{"formula": "ZrTe2I2", "case": "sheet, on the lattice of ThTe2I2", "xc": "DFT-HSE06", "computed min. direct gap [eV]": 1.691}
{"formula": "WSeTe", "case": "2D slab, +4.5% equibiaxial in-plane strain", "xc": "DFT-HSE06", "computed min. direct gap [eV]": 1.288}
{"formula": "Na2La2Si3O10", "sg": "I4/mmm", "xc": "DFT-r2SCAN", "computed min. direct gap [eV]": 4.333}
{"formula": "Bi5Sb3Se12", "sg": "Pm", "case": "shear strain of +3.6% between the [100] and [010] directions", "xc": "HSE06@PBE", "computed min. direct gap [eV]": 1.475}